We ran DFT (PBEsol) on AmAs (Fm-3m) and found that its V/N is 24.5 A^3/atom. When the (110) surface of ScHfZn2 (Fm-3m) (4.6 Å film) is calculated with HISS, the vacuum work function is 3.44 eV. We ran DFT (PBEsol) on triclinic RuMo2Te4 (P-1) and found that its G_H is 24.79 GPa, its E_VRH is 62.78 GPa, its Poisson's ratio (Voigt–Reuss–Hill average) is 0.266, its polycrystalline longitudinal sound velocity is 3.157 km s⁻¹, its shear sound speed (polycrystalline) is 1.783 km s⁻¹ and its θ_D^el is 203.5 K. We ran vdW-DF3-opt2 on a (1 1 0)-oriented surface of monoclinic CaO4 (P2/m) (thickness t = 9.1 Å) and found that its vacuum work function is 5.32 eV.